Computed values

When monoclinic TlGeF7 (P2/m) is calculated with r²SCAN+rVV10, the formation energy is -2.33 eV per atom.